With vdW-DF-cx, we obtain for the (1 1 0) face of Sc-Hf-Ir compound Sc₂HfIr₃ (space group P4/mmm) (thickness t = 8.8 Å) (remark: doubtful: it includes the strain energy of another functional's geometry) an E_surf of 2.35 J m-2.

Calculations on the potassium titanium fluoride K₂TiF₅ (space group Immm) with DFT (r2SCAN) yield a formation energy of -3.40 eV atom⁻¹.

Calculations on the (0 0 1) face of zirconium zinc nitride Zr₂ZnN (space group Cmcm) (thickness t = 8.8 Å) with DFT-PBEsol yield a D(E) averaged from about 0.2 eV below to about 0.2 eV above E_F of 0.652 states/eV per atom.

Calculations on the (1 1 0) face of Ag-Al compound AgAl (space group P4/mmm) (thickness t = 10.1 Å) with DFT (r2SCAN) yield an E_surf of 1.04 J m-2.

Calculations on the Au-Cu-Sn-Bi compound AuCu₅Sn₄Bi₂ (space group P3m1) with hybrid DFT (HSE06) yield a D(E) averaged from about 0.4 eV below to about 0.4 eV above E_F of 0.351 states/eV per atom.

Calculations on the (11-20) surface of Pb2CdSTe2 (space group P-3m1) (8.7 Å film) with hybrid DFT (HSE06) yield a conduction band minimum below the vacuum level of 3.63 eV.

With DFT-PBEsol, we obtain for the Co-Ni compound CoNi₃ (space group P-6m2) a D(E) averaged from about 0.2 eV below to about 0.2 eV above E_F of 1.382 states/eV per atom, a mean Fermi velocity ⟨v_F⟩ of 2.484 10⁵ m/s, an electron spin polarization in an energy window around E_F of -76.59 % and a maximum local spin moment of 1.714 μB. When CoNi3 (Fm-3m) is measured, the ordered moment is 1.9 μB (for Co, neutron diffraction).

With HSE12s, we obtain for the cesium indium bromide CsInBr₂ (space group C2/c) a calculated energy band gap of 2.91 eV.

With hybrid DFT (HSE06), we obtain for the (1 1 0) face of Ca-Nb-Rh compound CaNbRh₂ (space group P4/mmm) (thickness t = 11.1 Å) a D(E) averaged from about 0.2 eV below to about 0.2 eV above E_F of 0.513 states/eV per atom.

With DFT-PBEsol, we obtain for the (1 1 0) face of V-Mo compound V₅Mo₃ (space group P4/mmm) (thickness t = 8.5 Å) an E_surf of 2.84 J m-2.

Calculations on a (001) film of Fe2Pt (about 11 Å thick, with Cu for the outermost Fe) with DFT-PBEsol (remark: doubtful) yield a D(E) averaged from about 0.2 eV below to about 0.2 eV above E_F of 0.681 states/eV per atom and an electron spin polarization in an energy window around E_F of -62.95 %.

With DFT-PBEsol, we obtain for the (1 0 0) face of cerium ruthenium silicide CeRuSi₃ (space group I4mm) (thickness t = 8.3 Å) a D(E) averaged from about 0.2 eV below to about 0.2 eV above E_F of 1.376 states/eV per atom.

Calculations on P substituting for As in IrAs3 (space group Im-3) (1 in 24) with DFT (r2SCAN) yield a substitutional energy of -0.18 eV.

With TM, we obtain for the (110) surface of MnFeNiGa (space group F-43m) (8.0 Å film) a net spin moment of 1.25 μB/atom.

Calculations on the neutral Si_Ge defect in SnGe₄SiN₈ (space group F-43m) (28-atom supercell) with hybrid DFT (HSE06) yield a calculated largest E_g near the Fermi energy of 3.228 eV and a calculated E_gap (HOMO-LUMO) of 3.228 eV.

With hybrid DFT (HSE06), we obtain for the (0 1 0) face of Ti-Sn compound TiSn₂ (space group Fddd) (thickness t = 9.7 Å) (remark: doubtful: it includes the strain energy of another functional's geometry) an E_surf of 0.99 J m-2.

With r2SCAN+SOC, we obtain for the neutral v_Pt defect in Zr-Pt-Pd compound ZrPtPd₂ (space group P4/mmm) (32-atom supercell) (remark: doubtful: the average over energy may be far from the value at the Fermi level itself, and can even change the other way) a D(E) averaged from about 0.4 eV below to about 0.4 eV above E_F of 0.447 states/eV per atom.

Calculations on the (1 0 0) face of Sr-Au-Al compound SrAu₂Al₂ (space group I4/mmm) (thickness t = 8.6 Å) with DFT-PBEsol yield an E_surf of 1.11 J m-2.

Calculations on Bi substituting for Mn in rock-salt MnN (space group Fm-3m) (1 in 16) with DFT-PBEsol (remark: not the ground state; doubtful) yield a substitutional energy of 5.75 eV.

With hybrid DFT (HSE06), we obtain for the Pb_Sn defect in Sc-Al-Sn compound Sc₆AlSn (space group P4/mmm) (1 in every 4 substituted) (remark: doubtful: it includes the strain energy of another functional's geometry) a substitutional energy of 0.52 eV.

With SevenNet-0 (machine-learned potential), we obtain for the (11-20) face of zirconium titanium platinum silicide ZrTi₂Pt₃Si₃ (space group P3m1) (thickness t = 4.2 Å) an E_surf of 1.46 J m-2.

With hybrid DFT (HSE06), we obtain for MnNiS₂O₈ (space group P-3m1) a maximum local spin moment of 4.576 μB.

With hybrid DFT (HSE06), we obtain for the Fe-Rh-Au-Ga compound FeRh₄AuGa₂ (space group P4/mmm) (remark: doubtful: it relaxed to a cell whose proportions differ from the given one's by over 8%) a cell volume per atom of 14.1 Å3/atom.

Calculations on a neutral I-on-Mo antisite in Mo3Se3I (space group R-3) (28-atom cell, from the pure elements) with DFT-PBEsol yield a formation energy E_f of 4.19 eV.